With DFT (PBEsol), we obtain for sodium bismuthide in P-3c1 a ΔHf of -0.38 eV atom⁻¹. Experiment gives Na3Bi (P63/mmc) a formation enthalpy of -191 kJ/mol, or -0.494 eV/atom.
With SOGGA11, we obtain for Sr2Sb2O2S3 in C2/m (remark: doubtful: it includes the strain energy of another functional's geometry) a ΔHf of -1.22 eV atom⁻¹.
With MACE-MPA-0 (machine-learned potential), we obtain for InGa5TeS5 in Cm (remark: doubtful: it includes the strain energy of another functional's geometry) a ΔHf of -0.56 eV atom⁻¹.
Calculations on a two-dimensional structure of Hf2Zr2VSe10 in C2/m (thickness 1 layer) with rVV10 yield a ΔHf of -1.03 eV atom⁻¹.
With DFT (PBEsol), we obtain for MgIn2Po4 in I-42m a ΔHf of -0.25 eV atom⁻¹.
Calculations on YRhIn in P-62m with DFT-LDA (remark: doubtful: it includes the strain energy of another functional's geometry) yield a ΔHf of -0.76 eV atom⁻¹.
With rev-vdW-DF2, we obtain for GaAlN2 in Cm (remark: doubtful: it includes the strain energy of another functional's geometry) a ΔHf of -1.10 eV atom⁻¹.
With PET-OMat-S (machine-learned potential), we obtain for MgNiN in P4/mmm a ΔHf of -0.40 eV atom⁻¹.
Calculations on BaAu2ZnIn in I-4m2 with r2SCAN meta-GGA yield a ΔHf of -0.59 eV atom⁻¹.
Calculations on YZr4N4 in I4/m with DFT (PBEsol) yield a ΔHf of -1.74 eV atom⁻¹.
Calculations on Sr2IrAuIn4 in Amm2 with DFT (PBEsol) yield a ΔHf of -0.49 eV atom⁻¹.
With r2SCAN meta-GGA, we obtain for CdMg4ZnO6 in Cm a ΔHf of -2.40 eV atom⁻¹.
With DFT (PBEsol), we obtain for Cs2CuMnI2Cl4 in Fmmm a ΔHf of -1.22 eV atom⁻¹.
Calculations on K4IBrCl2F4 in Amm2 with AM05 (remark: doubtful: it includes the strain energy of another functional's geometry) yield a ΔHf of -1.81 eV atom⁻¹.
With r2SCAN-L, we obtain for Ca3PClBr2 in P4/mmm a ΔHf of -2.09 eV atom⁻¹.
With HSE06 hybrid DFT, we obtain for Sr4Pt2Au in R-3m (remark: doubtful: it includes the strain energy of another functional's geometry) a ΔHf of -0.70 eV atom⁻¹.
Calculations on Mg3Au in P63cm with DFT-LDA (remark: doubtful: it includes the strain energy of another functional's geometry) yield a ΔHf of -0.43 eV atom⁻¹.
Calculations on Mg2Cd4Y3Ag3 in Imm2 with DFT-LDA (remark: doubtful: it includes the strain energy of another functional's geometry) yield a ΔHf of -0.31 eV atom⁻¹.
Calculations on Mo3PtSe4Te4 in R3m with HSE06 hybrid DFT (remark: doubtful: it includes the strain energy of another functional's geometry) yield a ΔHf of -0.46 eV atom⁻¹.
With r2SCAN meta-GGA, we obtain for Ag2AlGaCl2Br6 in P1 a ΔHf of -1.10 eV atom⁻¹.
Calculations on NiC2N2SeS in Cm with rev-vdW-DF2 yield a ΔHf of 0.23 eV atom⁻¹.
Calculations on Mg4Au5Al in P4/mmm with DFT (PBEsol) yield a ΔHf of -0.55 eV atom⁻¹.
Calculations on LaNi4In6 in I-42m with HSE06 hybrid DFT (remark: doubtful: it includes the strain energy of another functional's geometry) yield a ΔHf of -0.37 eV atom⁻¹.
Calculations on Ti3Co in Imm2 with DFT (PBEsol) yield a ΔHf of -0.18 eV atom⁻¹.
With DFT (PBEsol), we obtain for Fe2Co3Pt4 in C2/m a ΔHf of -0.11 eV atom⁻¹.
Calculations on Ir3Rh3TiAl in Fmmm with LAK (remark: doubtful: it includes the strain energy of another functional's geometry) yield a ΔHf of -0.57 eV atom⁻¹.
With GAM, we obtain for Ca2ZrSnN4 in P2/m a ΔHf of -0.44 eV atom⁻¹.
With HSE06 hybrid DFT, we obtain for HfPdCuIn in F-43m (remark: doubtful: it includes the strain energy of another functional's geometry) a ΔHf of -0.57 eV atom⁻¹.
Calculations on Ba2PbBr3I3 in P-62m with AM05 yield a ΔHf of -1.85 eV atom⁻¹.
Calculations on Hf2GaN in R-3m with mBEEF (remark: doubtful: it includes the strain energy of another functional's geometry) yield a ΔHf of -1.14 eV atom⁻¹.
Calculations on Rb3RhCl2F4 in C2/m with DFT-LDA (remark: doubtful: it includes the strain energy of another functional's geometry) yield a ΔHf of -2.17 eV atom⁻¹.
With rVV10, we obtain for InGa5Te4S2 in Cm a ΔHf of -0.41 eV atom⁻¹.